Calculated properties

Crystal; Symmetry; Theory; G-modulus [GPa]; E [GPa]; measured
V8Ga; R-3, #148; r2SCAN; 52; 140; -
GaO; Imm2, #44; r2SCAN; 44; 110; -
Cd3ZnSe4; P-43m, #215; r²SCAN+rVV10; 17; 46.8; -
PbMoF6; P-1; r2SCAN; 21; 56; -
NbFeAl; Amm2, #38; r2SCAN; 99; 245; -
BaLaF5; C2/c, #15; r²SCAN+rVV10; 22; 59; -
Sm2PdO4; P21/c; r2SCAN; 42; 117; -
EuCoGe3; I4mm; r2SCAN; 52; 131; -
antifluorite Rb2Te; -; r2SCAN; 5.44; 14; -
inverse spinel NiFe2O4; Imma, #74; r²SCAN+U; 76; 202; "NiFe2O4 (Fd-3m): Young's modulus = 180 GPa; NiFe2O4 (trevorite, Fd-3m): shear modulus = 71.3 GPa (ultrasonic)"
Sr2SeCl2; P-3m1; r2SCAN; 17; 43; -
Al2VF9; P-3m1, #164; r²SCAN+U; 68; 173; -
TbCrO4; I41/a; r²SCAN+U; 63; 167; -
BaInPb; P6_3/mmc, #194; r2SCAN; 20.3; 50; -
ScTiP; P4/nmm; r2SCAN; 79.6; 197; -
GdCoGa5; P4/mmm, #123; r2SCAN; 62; 153; -
Rb3SeF; Pm-3m; r²SCAN+rVV10; 14; 36; -
BaCa2O3; P-3m1, #164; r2SCAN; 58; 146; -
PbS3; P2_1/m, #11; r²SCAN+rVV10; 13; 31; -
MnCo; P4/mmm, #123; r2SCAN; 89; 223; -
ZnSnF6; Fm-3m, #225; r2SCAN; 34.8; 92.6; -
Tb3Pt2Cd3; P-62m, #189; r2SCAN; 28.9; 78; -
CoNiSi4; P4/mmm, #123; r2SCAN; 88; 228; -
BaLu2Te4; Pnma, #62; PBEsol; 24; 60.2; -